Computed values

1. orthorhombic InB$_3$N$_4$ [#44]: PBE+D3(BJ) mean atomic volume 11.4 Å^3/atom